First-principles data

formula, system, theory, remark, mean H-C ICOHP for added hydrogen bonded to 1 C [eV], "⟨ICOBI⟩(H–C), added H, CN_C = 1"
initially bare 4H-SiC(11-20) after adsorption of 3.7 H per nm², 1.07 nm² cell, r2SCAN+rVV10, from a provisional projection, -7.96, 0.90